formula, space group, system, functional, remark, result
Zr5VRu4, P4/mmm, -, SevenNet-0 (machine-learned potential), not the ground state, wavenumber of the lowest-lying optical phonon at the Brillouin zone centre (negative if imaginary) 34.87 cm-1
MgRuIrSn(110), #216, 8.9 Å thick, DFT (PBEsol), -, surface energy 1.9 J m-2
CsLiPbSe2, -, "(001) film, about 10 Å thick (on the ordered crystal's own axes)", mTASK, -, computed E_g 2.9 eV
Au6AgIn3, #11, -, HSE06 hybrid DFT, doubtful: it includes the strain energy of another functional's geometry, formation energy from the elements -0.1 eV atom⁻¹
CaIrO4(010), #14, 5.1 Å thick, DFT (PBEsol), -, electron affinity (EA) 5.3 eV
CuAlSe2(11-20), #160, 9.9 Å thick, DFT (PBEsol), -, E_vac − E_VBM 5.0 eV
C15 HfCo2, Fd-3m, "Pt substituting for Co, 1 in 16", DFT (PBEsol), doubtful: two programs disagree under PBEsol, spin polarisation near the Fermi level -17.27 %; net spin magnetization integrated over the cell 5.316 μB; highest spin moment of any atom 0.423 μB
La2Pd2Cu, #71, "neutral Cu vacancy, relative to the pure elements, supercell of 40 atoms", HSE06 hybrid DFT, doubtful: it includes the strain energy of another functional's geometry, formation enthalpy 1.0 eV
GdNiP, #194, "Se dopant on a P site, 1/12 substitution", HSE06 hybrid DFT, -, net spin magnetization integrated over the cell 86.37 μB; highest spin moment of any atom 7.165 μB
Ge9Si2C, #156, "neutral Ge vacancy (site 7 of 9), periodic cell with 48 atoms", DFT (PBEsol), -, density of states N(E) averaged over approximately E_F ± 0.4 eV 0.140 states/eV per atom
HfSnPtSe6, -, 2D sheet, HSE06 hybrid DFT, -, E_vac − E_VBM 6.3 eV
MoNiB2, -, "(001) surface slab, ca. 13 Å thick, in the ordered crystal's own setting, outermost Ni sites occupied by Co", HSE12, doubtful, work function 4.1 eV
ordered ZnSe0.125Te0.875, #156, "neutral Te vacancy (site 4 of 7), periodic cell with 48 atoms", r²SCAN0, -, computed largest gap near E_F 2.416 eV; computed HOMO-LUMO gap 2.416 eV
YScPd2, Fm-3m, "neutral Y-on-Sc antisite, 32-atom cell, from the pure elements", PET-OMat-S (machine-learned potential), -, formation enthalpy 0.0 eV
ordered In1.5Al0.5O3, #187, -, CAM-B3LYP, -, computed largest gap near E_F 5.860 eV; computed HOMO-LUMO gap 5.860 eV
In2SnBr2I2, P-1, "neutral Sn-on-In antisite, 35-atom cell", HSE06 hybrid DFT, -, computed largest gap near E_F 1.533 eV; computed HOMO-LUMO gap 0.000 eV
ordered VW0.5Mo0.5S4, #187, -, rVV10, -, density of states N(E) averaged over approximately E_F ± 0.4 eV 0.259 states/eV per atom; spin polarisation near the Fermi level -37.24 %; highest spin moment of any atom 0.764 μB
Ti2TaSn, #131, "neutral Ti vacancy, periodic cell with 32 atoms", r²SCAN+SOC, -, density of states N(E) averaged over approximately E_F ± 0.4 eV 1.220 states/eV per atom
HfTi2Ga2, #127, "Hg dopant on a Ga site, Hg doping level: 25%", r2SCAN meta-GGA, -, a-axis length 7.399 Å; unit-cell parameter c 3.243 Å; ⟨d⟩ from the doped site to its 11 NNs 2.926 Å; per-atom volume change ΔV/V_0 3.911 %
SrIn5(10-10), #191, 17.9 Å thick, r²SCAN+rVV10, -, surface energy 0.8 J m-2
Hf2Nb2In, #139, "Ag dopant on an In site, 1/5 substitution", HSE06 hybrid DFT, -, substitution energy 0.6 eV
TaV3Fe4P4, Pm, -, r2SCAN meta-GGA, -, density of states N(E) averaged over approximately E_F ± 0.4 eV 0.591 states/eV per atom; energy relative to the composition-weighted average of VFeP and TaFeP in their Pnma forms 4.782 meV atom⁻¹
MnTa2F12, P-1, "sheet, 1 layer", HSEsol, -, electron affinity (EA) 3.6 eV
Pt5Al(10-10), #189, 16.6 Å thick, r2SCAN meta-GGA, -, work function 5.3 eV
ZrPt2Se4Te2, #8, "2D sheet, 1 layer thick", HSE06+D3(BJ), doubtful, electron affinity (EA) 4.6 eV
RuIrCo3, -, "(010) film, about 7 Å thick (on the ordered crystal's own axes), with Rh for the outermost Co", optPBE-vdW, -, net spin moment 0.3 μB per atom
Sc5Si2Te, #69, "P dopant on a Te site, 1/4 substitution", DFT (PBEsol), -, density of states N(E) averaged over approximately E_F ± 0.4 eV 1.252 states/eV per atom
BeY3CrS7, #173, "Br dopant on a S site (site 2 of 3), 1/14 substitution", r2SCAN meta-GGA, not the ground state, net spin magnetization integrated over the cell 7 μB; highest spin moment of any atom 3.330 μB
TaW2B4(100), #71, 7.7 Å thick, rev-vdW-DF2, doubtful: it includes the strain energy of another functional's geometry, surface energy 3.5 J m-2
Mg2Cd3S2Se3, Cm, "(010) surface, 8.4 Å film", MACE-MPA-0+D3(BJ) (machine-learned potential), -, surface energy 0.5 J m-2
LaYMg6, #123, -, HSE06 hybrid DFT, -, single-crystal elastic constant C33 57.29 GPa; single-crystal elastic constant C44 40.39 GPa; max. Γ phonon freq. (computed cell) 237.7 cm-1; Poisson's ratio (Hill) 0.222; longitudinal acoustic velocity (polycrystalline average) 4.985 km/s; polycrystalline transverse sound velocity 2.979 km/s
InRhF6, #148, "Ni dopant on a Rh site, 1/4 substitution", DFT (PBEsol), doubtful, substitution energy -0.4 eV